Computed values

Cd3Te2Se in Cc, electrons by r2SCAN + SOC => Seebeck coefficient at 600 K (doping 1e+18 per cm³) -284 μV/K, Seebeck coefficient at 600 K (doping 1e+19 per cm³) -119 μV/K
orthorhombic ScGaS3 in No. 62, electrons by HSE06 + SOC => Seebeck coefficient at 600 K (doping 1e+18 per cm³) -720 μV/K, Seebeck coefficient at 600 K (doping 1e+19 per cm³) -522 μV/K, Seebeck coefficient at 600 K (doping 1e+20 per cm³) -325 μV/K, Seebeck coefficient at 600 K (doping 1e+21 per cm³) -139 μV/K
LaMg2TaN4 in Pmn21, holes by r2SCAN + SOC => Seebeck coefficient at 600 K (doping 1e+18 per cm³) 731 μV/K, Seebeck coefficient at 600 K (doping 1e+19 per cm³) 532 μV/K, Seebeck coefficient at 600 K (doping 1e+20 per cm³) 336 μV/K, Seebeck coefficient at 600 K (doping 1e+21 per cm³) 154 μV/K
tetragonal RbLiS in No. 129, electrons by r2SCAN + SOC => Seebeck coefficient at 600 K (doping 1e+18 per cm³) -452 μV/K, Seebeck coefficient at 600 K (doping 1e+19 per cm³) -259 μV/K, Seebeck coefficient at 600 K (doping 1e+20 per cm³) -98 μV/K
cubic Al4SbAs3 in No. 215, holes by r2SCAN + SOC (remark: The undoped crystal's own electrons and holes change the coefficient by 10 μV/K or more up to 10¹⁸ per cm³ at 900 K, and the second set's often at heavier doping and lower temperature too. Those values hang on the gap, and on giving electrons and holes the same relaxation time. r2SCAN usually makes a gap too narrow. HSE06 gives these bands a gap of 1.21 eV) => Seebeck coefficient at 600 K (doping 1e+18 per cm³) 582 μV/K, Seebeck coefficient at 600 K (doping 1e+19 per cm³) 386 μV/K, Seebeck coefficient at 600 K (doping 1e+20 per cm³) 204 μV/K, Seebeck coefficient at 600 K (doping 1e+21 per cm³) 86 μV/K
trigonal GaGeAsS in No. 156, holes by r2SCAN + SOC (remark: The undoped crystal's own electrons and holes change the coefficient by 10 μV/K or more up to 10¹⁸ per cm³ at 900 K, and the second set's often at heavier doping and lower temperature too. Those values hang on the gap, and on giving electrons and holes the same relaxation time. r2SCAN usually makes a gap too narrow. HSE06 gives these bands a gap of 1.50 eV) => Seebeck coefficient at 600 K (doping 1e+18 per cm³) 542 μV/K, Seebeck coefficient at 600 K (doping 1e+19 per cm³) 345 μV/K, Seebeck coefficient at 600 K (doping 1e+20 per cm³) 160 μV/K, Seebeck coefficient at 600 K (doping 1e+21 per cm³) 48 μV/K
defect chalcopyrite zinc gallium telluride, holes by r2SCAN + SOC => Seebeck coefficient at 600 K (doping 1e+18 per cm³) 562 μV/K, Seebeck coefficient at 600 K (doping 1e+19 per cm³) 367 μV/K, Seebeck coefficient at 600 K (doping 1e+20 per cm³) 187 μV/K, Seebeck coefficient at 600 K (doping 1e+21 per cm³) 67 μV/K
NaEr(PO4)F in C2/m, electrons by HSE06 => Seebeck coefficient at 600 K (doping 1e+18 per cm³) -492 μV/K, Seebeck coefficient at 600 K (doping 1e+19 per cm³) -297 μV/K, Seebeck coefficient at 600 K (doping 1e+20 per cm³) -123 μV/K
K4PbO4 in P-1, holes by r2SCAN + SOC (remark: The holes are so heavy that they may hop rather than move in bands, which the calculation assumes) => Seebeck coefficient at 600 K (doping 1e+18 per cm³) 881 μV/K, Seebeck coefficient at 600 K (doping 1e+19 per cm³) 683 μV/K, Seebeck coefficient at 600 K (doping 1e+20 per cm³) 484 μV/K, Seebeck coefficient at 600 K (doping 1e+21 per cm³) 286 μV/K
AgAlSe2 in P42/m, electrons by HSE06 + SOC => Seebeck coefficient at 600 K (doping 1e+18 per cm³) -521 μV/K, Seebeck coefficient at 600 K (doping 1e+19 per cm³) -324 μV/K, Seebeck coefficient at 600 K (doping 1e+20 per cm³) -142 μV/K, Seebeck coefficient at 600 K (doping 1e+21 per cm³) -89 μV/K
monoclinic GaH2(BH4) (gallaborane) in No. 15, electrons by r2SCAN + SOC => Seebeck coefficient at 600 K (doping 1e+18 per cm³) -633 μV/K, Seebeck coefficient at 600 K (doping 1e+19 per cm³) -436 μV/K, Seebeck coefficient at 600 K (doping 1e+20 per cm³) -252 μV/K, Seebeck coefficient at 600 K (doping 1e+21 per cm³) -98 μV/K
MgV2O6 in C2/c, holes by r2SCAN + SOC => Seebeck coefficient at 600 K (doping 1e+18 per cm³) 762 μV/K, Seebeck coefficient at 600 K (doping 1e+19 per cm³) 563 μV/K, Seebeck coefficient at 600 K (doping 1e+20 per cm³) 366 μV/K, Seebeck coefficient at 600 K (doping 1e+21 per cm³) 178 μV/K
chopinite Mg3(PO4)2 in P21/c, holes by HSE06 + SOC (remark: The holes are so heavy that they may hop rather than move in bands, which the calculation assumes) => Seebeck coefficient at 600 K (doping 1e+18 per cm³) 832 μV/K, Seebeck coefficient at 600 K (doping 1e+19 per cm³) 634 μV/K, Seebeck coefficient at 600 K (doping 1e+20 per cm³) 435 μV/K, Seebeck coefficient at 600 K (doping 1e+21 per cm³) 234 μV/K
monoclinic BaIn2(P2O7)2 in No. 15, electrons by r2SCAN + SOC => Seebeck coefficient at 600 K (doping 1e+18 per cm³) -497 μV/K, Seebeck coefficient at 600 K (doping 1e+19 per cm³) -301 μV/K, Seebeck coefficient at 600 K (doping 1e+20 per cm³) -127 μV/K
monoclinic CH3NH3AsO2·H2O in No. 4, holes by r2SCAN + SOC => Seebeck coefficient at 600 K (doping 1e+18 per cm³) 650 μV/K, Seebeck coefficient at 600 K (doping 1e+19 per cm³) 452 μV/K, Seebeck coefficient at 600 K (doping 1e+20 per cm³) 254 μV/K, Seebeck coefficient at 600 K (doping 1e+21 per cm³) 68 μV/K
cubic Ba2ZnWO6 (barium zinc tungstate) in No. 225, electrons by r2SCAN + SOC => Seebeck coefficient at 600 K (doping 1e+18 per cm³) -751 μV/K, Seebeck coefficient at 600 K (doping 1e+19 per cm³) -553 μV/K, Seebeck coefficient at 600 K (doping 1e+20 per cm³) -355 μV/K, Seebeck coefficient at 600 K (doping 1e+21 per cm³) -165 μV/K
monoclinic PtGeSe4 in No. 12, electrons by HSE06 + SOC => Seebeck coefficient at 600 K (doping 1e+18 per cm³) -676 μV/K, Seebeck coefficient at 600 K (doping 1e+19 per cm³) -479 μV/K, Seebeck coefficient at 600 K (doping 1e+20 per cm³) -290 μV/K, Seebeck coefficient at 600 K (doping 1e+21 per cm³) -138 μV/K
monazite-type CaSO4 in P21/c, holes by HSE06 + SOC (remark: The holes are so heavy that they may hop rather than move in bands, which the calculation assumes) => Seebeck coefficient at 600 K (doping 1e+18 per cm³) 806 μV/K, Seebeck coefficient at 600 K (doping 1e+19 per cm³) 607 μV/K, Seebeck coefficient at 600 K (doping 1e+20 per cm³) 409 μV/K, Seebeck coefficient at 600 K (doping 1e+21 per cm³) 210 μV/K
rhombohedral InAsF6 in No. 148, electrons by r2SCAN + SOC => Seebeck coefficient at 600 K (doping 1e+18 per cm³) -660 μV/K, Seebeck coefficient at 600 K (doping 1e+19 per cm³) -462 μV/K, Seebeck coefficient at 600 K (doping 1e+20 per cm³) -268 μV/K, Seebeck coefficient at 600 K (doping 1e+21 per cm³) -104 μV/K
K2NaAlF6 in Fm-3m, electrons by r2SCAN + SOC => Seebeck coefficient at 600 K (doping 1e+18 per cm³) -503 μV/K, Seebeck coefficient at 600 K (doping 1e+19 per cm³) -308 μV/K, Seebeck coefficient at 600 K (doping 1e+20 per cm³) -131 μV/K
hexagonal BaGeTeO6 in No. 188, electrons by HSE06 + SOC => Seebeck coefficient at 600 K (doping 1e+18 per cm³) -494 μV/K, Seebeck coefficient at 600 K (doping 1e+19 per cm³) -299 μV/K, Seebeck coefficient at 600 K (doping 1e+20 per cm³) -128 μV/K
hexagonal W3MoS8 in No. 187, holes by r2SCAN + SOC (remark: The undoped crystal's own electrons and holes change the coefficient by 10 μV/K or more up to 10¹⁸ per cm³ at 900 K, and the second set's often at heavier doping and lower temperature too. Those values hang on the gap, and on giving electrons and holes the same relaxation time. r2SCAN usually makes a gap too narrow) => Seebeck coefficient at 600 K (doping 1e+18 per cm³) 532 μV/K, Seebeck coefficient at 600 K (doping 1e+19 per cm³) 336 μV/K, Seebeck coefficient at 600 K (doping 1e+20 per cm³) 156 μV/K, Seebeck coefficient at 600 K (doping 1e+21 per cm³) 67 μV/K
cubic WO3 (tungstia) in No. 221, holes by r2SCAN + SOC (remark: The undoped crystal's own electrons and holes change the coefficient by 10 μV/K or more up to 10¹⁸ per cm³ at 600 K and up to 10²⁰ at 900 K, and the second set's often at heavier doping and lower temperature too. Those values, of which some even have their sign reversed, hang on the gap, and on giving electrons and holes the same relaxation time. r2SCAN usually makes a gap too narrow. HSE06 gives these bands a gap of 1.51 eV) => Seebeck coefficient at 600 K (doping 1e+18 per cm³) 575 μV/K, Seebeck coefficient at 600 K (doping 1e+19 per cm³) 625 μV/K, Seebeck coefficient at 600 K (doping 1e+20 per cm³) 429 μV/K, Seebeck coefficient at 600 K (doping 1e+21 per cm³) 232 μV/K
In4S3 in Pnnm, electrons by HSE06 + SOC => Seebeck coefficient at 600 K (doping 1e+18 per cm³) -420 μV/K, Seebeck coefficient at 600 K (doping 1e+19 per cm³) -231 μV/K, Seebeck coefficient at 600 K (doping 1e+20 per cm³) -115 μV/K
BiBO3 in P21/c, holes by HSE06 + SOC => Seebeck coefficient at 600 K (doping 1e+18 per cm³) 608 μV/K, Seebeck coefficient at 600 K (doping 1e+19 per cm³) 411 μV/K, Seebeck coefficient at 600 K (doping 1e+20 per cm³) 222 μV/K, Seebeck coefficient at 600 K (doping 1e+21 per cm³) 88 μV/K
monoclinic TaS3 (tantalum trisulphide) in No. 11, holes by HSE06 + SOC => Seebeck coefficient at 600 K (doping 1e+18 per cm³) 132 μV/K, Seebeck coefficient at 600 K (doping 1e+19 per cm³) 472 μV/K, Seebeck coefficient at 600 K (doping 1e+20 per cm³) 301 μV/K, Seebeck coefficient at 600 K (doping 1e+21 per cm³) 110 μV/K
tetragonal SrHI (strontium hydride iodide) in No. 129, holes by r2SCAN + SOC => Seebeck coefficient at 600 K (doping 1e+18 per cm³) 558 μV/K, Seebeck coefficient at 600 K (doping 1e+19 per cm³) 362 μV/K, Seebeck coefficient at 600 K (doping 1e+20 per cm³) 179 μV/K, Seebeck coefficient at 600 K (doping 1e+21 per cm³) 66 μV/K
cubic HfOS (hafnium oxysulfide) in No. 198, electrons by r2SCAN + SOC => Seebeck coefficient at 600 K (doping 1e+18 per cm³) -717 μV/K, Seebeck coefficient at 600 K (doping 1e+19 per cm³) -519 μV/K, Seebeck coefficient at 600 K (doping 1e+20 per cm³) -323 μV/K, Seebeck coefficient at 600 K (doping 1e+21 per cm³) -143 μV/K
rhombohedral Ba3YIrO6 in No. 167, holes by HSE06 + SOC (remark: The holes are so heavy that they may hop rather than move in bands, which the calculation assumes) => Seebeck coefficient at 600 K (doping 1e+18 per cm³) 782 μV/K, Seebeck coefficient at 600 K (doping 1e+19 per cm³) 584 μV/K, Seebeck coefficient at 600 K (doping 1e+20 per cm³) 384 μV/K, Seebeck coefficient at 600 K (doping 1e+21 per cm³) 180 μV/K
GeSiS4 in I-4, holes by r2SCAN + SOC => Seebeck coefficient at 600 K (doping 1e+18 per cm³) 781 μV/K, Seebeck coefficient at 600 K (doping 1e+19 per cm³) 583 μV/K, Seebeck coefficient at 600 K (doping 1e+20 per cm³) 386 μV/K, Seebeck coefficient at 600 K (doping 1e+21 per cm³) 200 μV/K
Nb2Co2InSb in I-42d, holes by HSE06 + SOC => Seebeck coefficient at 600 K (doping 1e+18 per cm³) 550 μV/K, Seebeck coefficient at 600 K (doping 1e+19 per cm³) 356 μV/K, Seebeck coefficient at 600 K (doping 1e+20 per cm³) 191 μV/K, Seebeck coefficient at 600 K (doping 1e+21 per cm³) 76 μV/K
Li2SeO4·H2O in P21, electrons by r2SCAN + SOC => Seebeck coefficient at 600 K (doping 1e+18 per cm³) -540 μV/K, Seebeck coefficient at 600 K (doping 1e+19 per cm³) -343 μV/K, Seebeck coefficient at 600 K (doping 1e+20 per cm³) -160 μV/K, Seebeck coefficient at 600 K (doping 1e+21 per cm³) -40 μV/K